Simulation summary

a (001) superlattice of anatase TiO2 and HfO2, 5 and 1 cation planes in turn, stress-free, space group C2, the ideal anatase cell's axes a ≤ b, single domain at 0 K and fixed strain by PBEsol (remark: the same calculation in r2SCAN+rVV10 missed its lab check; functionals disagree on whether it's polar; the cell is polar, so this may be a frozen ferroelectric's response; its symmetry isn't settled) → mean static permittivity 62.6, static permittivity normal to the layers 25.2, static permittivity along a 81.2, static permittivity along b 81.2, static permittivity along c 25.2